Simulation summary

Compound  Space group  Case  Method  Remark  Result
the reaction CHCCH* → CHC* + CH* on Si-terminated PtSi(011) (axes b < a < c)  -  -  harmonic transition-state theory on rev-vdW-DF2  this method missed its lab check on barriers; the surface itself rearranges  common logarithm of the rate constant of the back reaction in s⁻¹ per site, at 300 °C and unit coverages 1.8
vanadium disilicide  P6_222, hexagonal  substrate-free layer, 0.63 nm thick, parallel to the (0001) plane, 3 monolayers  DFT-r2SCAN  not checked against measurements; magnetic here, unlike the bulk, perhaps spuriously  formation energy per atom relative to the parent bulk crystal at 0 K 0.513 eV/atom; effective surface energy γ_eff at 0 K (excess energy per nominal area) 2.08 J/m2
β-silicon nitride  P6_3/m, hexagonal  C at the Si position (C_{Si}), charge 0, Cs symmetry, local vibrational mode: the 2nd highest of 3, in a phonon gap  RPBE at r²SCAN's lattice  its lab check passed, but had no case like this; may lie within the host's longitudinal optical band  harmonic frequency 763 1/cm
interstitial O in amorphous In-Ga oxide (In:Ga = 3:1)  -  at a site where it rests at charge 0 as a peroxide ion, with O bonded to Ga at 1.96 Å, In at 2.20 Å, and O bonded to Ga at 1.88 Å, In at 2.56 Å  HISS  a learned potential made the glass; not checked against measurements, and a related check on crystals missed; a single hole may be bound too weakly; one site in one model  E_CBM - E(0/-1) 0.68 eV; E_CBM - E(-1/-2) 1.66 eV; E(0/-1) - E_VBM 2.57 eV; E(-1/-2) - E_VBM 1.59 eV